First-principles data

AlFeMn in I4mm was studied in DFT (LDA), where its magnetic moment equals 0.00 Bohr magnetons per atom.